{"compound": "low-density amorphous InGaZnO4 (5.53 g/cm³)", "system": "O atom (neighbours Zn at 1.93 Å (which has 3 O), Zn at 1.98 Å (4 O), Zn at 2.07 Å (5 O), In at 2.41 Å (6 O); 4.96 Å from the defect) at an O vacancy holding one H (charge 0; as H on metal; the missing O was bonded to 3 In and 1 Ga; nearest metals Ga at 1.9 Å, In at 2.6 Å, In at 2.6 Å, In at 3.2 Å and Ga at 3.2 Å)", "method": "HSE06 on r²SCAN geometries", "remark": "a learned potential made the glass; this form is never the stable one in HSE06", "net s spin on the atom (in its PAW sphere) [electrons]": 0.003, "net p spin on the atom (in its PAW sphere) [electrons]": 0.071}